First-principles data

Sc2RuPtGa4 [Amm2]
functional: r2SCAN meta-GGA
states at the Fermi level per eV per atom of its element (Sc 3d): 0.87
states at the Fermi level per eV per atom of its element (Ru 4d): 1.08
states at the Fermi level per eV per atom of its element (Pt 5d): 0.23
states at the Fermi level per eV per atom of its element (Ga 4s): 0.038
states at the Fermi level per eV per atom of its element (Ga 4p): 0.37

orthorhombic CuPd6Sc5 [No. 71]
functional: r2SCAN meta-GGA
states at the Fermi level per eV per atom of its element (Sc 3d): 0.74
states at the Fermi level per eV per atom of its element (Pd 4d): 0.18
states at the Fermi level per eV per atom of its element (Cu 3d): 0.12

hexagonal AcLiSi [No. 194]
functional: r2SCAN meta-GGA
states at the Fermi level per eV per atom of its element (Ac 6d): 0.16
states at the Fermi level per eV per atom of its element (Ac 5f): 0.017
states at the Fermi level per eV per atom of its element (Si 3p): 0.067

tetragonal GaAgMg2 [No. 123]
functional: r2SCAN meta-GGA
states at the Fermi level per eV per atom of its element (Ag 4d): 0.032
states at the Fermi level per eV per atom of its element (Ga 4s): 0.11
states at the Fermi level per eV per atom of its element (Ga 4p): 0.47

hexagonal Ni12Tb2As7 [No. 174]
functional: r2SCAN meta-GGA
states at the Fermi level per eV per atom of its element (Tb 5d): 0.47
states at the Fermi level per eV per atom of its element (Ni 3d): 0.59
states at the Fermi level per eV per atom of its element (As 4s): 0.023
states at the Fermi level per eV per atom of its element (As 4p): 0.29

cubic SnIrFeHf [No. 216]
functional: r2SCAN meta-GGA
states at the Fermi level per eV per atom of its element (Hf 5d): 0.22
states at the Fermi level per eV per atom of its element (Fe 3d): 0.77
states at the Fermi level per eV per atom of its element (Ir 5d): 0.23
states at the Fermi level per eV per atom of its element (Sn 5s): 0.016
states at the Fermi level per eV per atom of its element (Sn 5p): 0.12

monoclinic InIr [No. 12]
functional: r2SCAN meta-GGA
states at the Fermi level per eV per atom of its element (Ir 5d): 0.72
states at the Fermi level per eV per atom of its element (In 5s): 0.039
states at the Fermi level per eV per atom of its element (In 5p): 0.16

monoclinic AgBiO5As [No. 15]
functional: r2SCAN meta-GGA
states at the Fermi level per eV per atom of its element (Ag 4d): 0.32
states at the Fermi level per eV per atom of its element (Bi 6s): 0.19
states at the Fermi level per eV per atom of its element (Bi 6p): 0.025
states at the Fermi level per eV per atom of its element (As 4s): 0.004
states at the Fermi level per eV per atom of its element (As 4p): 0.011
states at the Fermi level per eV per atom of its element (O 2p): 0.14

rhombohedral Sc4C2O [No. 166]
functional: r2SCAN meta-GGA
states at the Fermi level per eV per atom of its element (Sc 3d): 0.43
states at the Fermi level per eV per atom of its element (C 2p): 0.049
states at the Fermi level per eV per atom of its element (O 2p): 0.015

Ba2Cu3ZnGe4 [P-4m2]
functional: r2SCAN meta-GGA
states at the Fermi level per eV per atom of its element (Ba 5d): 0.39
states at the Fermi level per eV per atom of its element (Cu 3d): 0.17
states at the Fermi level per eV per atom of its element (Zn 3d): 0.017
states at the Fermi level per eV per atom of its element (Ge 4s): 0.041
states at the Fermi level per eV per atom of its element (Ge 4p): 0.57

La2MgPd4Zn3 [P-4m2]
functional: r2SCAN meta-GGA
states at the Fermi level per eV per atom of its element (La 5d): 0.90
states at the Fermi level per eV per atom of its element (La 4f): 0.096
states at the Fermi level per eV per atom of its element (Pd 4d): 0.14
states at the Fermi level per eV per atom of its element (Zn 3d): 0.008

ZrTiZn17 [R3m]
functional: r2SCAN meta-GGA
states at the Fermi level per eV per atom of its element (Zr 4d): 1.09
states at the Fermi level per eV per atom of its element (Ti 3d): 2.00
states at the Fermi level per eV per atom of its element (Zn 3d): 0.006

monoclinic iron distannide (FeSn2) [No. 12]
functional: r2SCAN meta-GGA
states at the Fermi level per eV per atom of its element (Fe 3d): 0.68
states at the Fermi level per eV per atom of its element (Sn 5s): 0.062
states at the Fermi level per eV per atom of its element (Sn 5p): 0.34

BaAg2VSe3S [P1]
functional: r2SCAN+rVV10
states at the Fermi level per eV per atom of its element (Ag 4d): 0.030
states at the Fermi level per eV per atom of its element (Ba 5d): 0.024
states at the Fermi level per eV per atom of its element (V 3d): 0.45
states at the Fermi level per eV per atom of its element (Se 4p): 0.077
states at the Fermi level per eV per atom of its element (S 3p): 0.071

tetragonal AlHfIr2 [No. 139]
functional: r2SCAN meta-GGA
states at the Fermi level per eV per atom of its element (Ir 5d): 0.17
states at the Fermi level per eV per atom of its element (Hf 5d): 0.17
states at the Fermi level per eV per atom of its element (Al 3p): 0.12

orthorhombic ZrInCuTeSe2 [No. 63]
functional: r2SCAN+rVV10
states at the Fermi level per eV per atom of its element (Cu 3d): 0.008
states at the Fermi level per eV per atom of its element (In 5s): 0.001
states at the Fermi level per eV per atom of its element (In 5p): 0.014
states at the Fermi level per eV per atom of its element (Zr 4d): 0.090
states at the Fermi level per eV per atom of its element (Te 5s): 0.00
states at the Fermi level per eV per atom of its element (Te 5p): 0.025

tetragonal Sn4Ag3RhSr2 [No. 115]
functional: r2SCAN meta-GGA
states at the Fermi level per eV per atom of its element (Sr 4d): 0.46
states at the Fermi level per eV per atom of its element (Rh 4d): 0.94
states at the Fermi level per eV per atom of its element (Ag 4d): 0.072
states at the Fermi level per eV per atom of its element (Sn 5s): 0.066
states at the Fermi level per eV per atom of its element (Sn 5p): 0.51

trigonal Pd2MgLaGe2 [No. 164]
functional: r2SCAN meta-GGA
states at the Fermi level per eV per atom of its element (La 5d): 0.78
states at the Fermi level per eV per atom of its element (La 4f): 0.098
states at the Fermi level per eV per atom of its element (Pd 4d): 0.29
states at the Fermi level per eV per atom of its element (Ge 4s): 0.026
states at the Fermi level per eV per atom of its element (Ge 4p): 0.61

tetragonal Al4Fe5W [No. 123]
functional: r2SCAN meta-GGA
states at the Fermi level per eV per atom of its element (W 5d): 0.44
states at the Fermi level per eV per atom of its element (Fe 3d): 0.75
states at the Fermi level per eV per atom of its element (Al 3p): 0.13

Mg2RhPd [P4/mmm]
functional: r2SCAN meta-GGA
states at the Fermi level per eV per atom of its element (Rh 4d): 0.35
states at the Fermi level per eV per atom of its element (Pd 4d): 0.073

orthorhombic IrRuNi [No. 44]
functional: r2SCAN meta-GGA
states at the Fermi level per eV per atom of its element (Ni 3d): 0.83
states at the Fermi level per eV per atom of its element (Ru 4d): 0.97
states at the Fermi level per eV per atom of its element (Ir 5d): 0.64

tetragonal Ga5ZrSc4 [No. 123]
functional: r2SCAN meta-GGA
states at the Fermi level per eV per atom of its element (Sc 3d): 0.84
states at the Fermi level per eV per atom of its element (Zr 4d): 0.89
states at the Fermi level per eV per atom of its element (Ga 4s): 0.036
states at the Fermi level per eV per atom of its element (Ga 4p): 0.23

Hf2Ir5Pt [Pbam]
functional: r2SCAN meta-GGA
states at the Fermi level per eV per atom of its element (Hf 5d): 0.20
states at the Fermi level per eV per atom of its element (Ir 5d): 0.52
states at the Fermi level per eV per atom of its element (Pt 5d): 0.26

monoclinic Au2PdSc8 [No. 12]
functional: r2SCAN meta-GGA
states at the Fermi level per eV per atom of its element (Sc 3d): 0.47
states at the Fermi level per eV per atom of its element (Pd 4d): 0.21
states at the Fermi level per eV per atom of its element (Au 5d): 0.055